Calculated properties

When TiAlSi in No. 63 is calculated with DFT (r2SCAN), the heat of formation is -0.50 eV atom⁻¹.